## amorphous SiO$_{2}$ with 4.1 OH/nm², band of the O-H stretch of OH bonded to Si (2 modes per cell) at the reacting site before the step O-H* + Si2Cl6 → O-Si(SiCl3)Cl2* + HCl (SiCl3 = trichlorosilyl), cell area 1.5 nm²
rev-vdW-DF2 results
remark: one small patch, and a learned potential made the glass
average length of the bonds undergoing the stretching vibration: 0.970 Å

## otherwise hydrogen-covered silicon (110) face, band of the Si-H stretch of SiH2 bonded to two Si (2 modes per cell) at the reacting site after the step Si2H6(g) → Si2H5* + H* (at two bonded surface atoms (bare Si and bare Si)), cell area 1.3 nm²
rev-vdW-DF2 results
remark: the product may have lower forms
average length of the bonds undergoing the stretching vibration: 1.505 Å